Computed values

Compound	Functional	Remark	Reaction enthalpy at 298 K [kJ/mol]
oxidative addition reaction W(CO)5 + PH3 → WH(PH2)(CO)5 in the gas phase	CCSD(T)//ωB97X-D3(BJ)	the same calculation in ωB97M-V missed its lab check on transition metals' reaction enthalpies; a species has a lower, rearranged form	-52.4